single W adatom on Rh(1 ML, pseudomorphic)/Ir(111) by r2SCAN+rVV10 (remark: this method missed its lab check on metal adatoms; the program warned about an electronic state; the added element's arrangement is assumed) => adatom adsorption energy, E_ads = E(slab+atom) − E(slab) − E(atom) -6.334 eV
single Fe adatom on clean GaN(10-10) by rev-vdW-DF2 (remark: the same calculation in r2SCAN+rVV10 missed its lab check on metal adatoms; the adatom is metastable, as it's lower once it enters or rearranges the surface) => adatom adsorption energy, E_ads = E(slab+atom) − E(slab) − E(atom) -2.643 eV
isolated W adatom on Cu(100) with 25% Cr in the top layer by RPBE (remark: the same calculation in r2SCAN+rVV10 missed its lab check on metal adatoms; the adatom is metastable, as it's lower once it enters or rearranges the surface; functionals disagree on its spin; the added element's arrangement is assumed) => adatom adsorption energy, E_ads = E(slab+atom) − E(slab) − E(atom) -4.131 eV
lone silicon adatom on a hexagonal BN monolayer by PBEsol (remark: not checked against measurements) => adatom adsorption energy, E_ads = E(slab+atom) − E(slab) − E(atom) -0.856 eV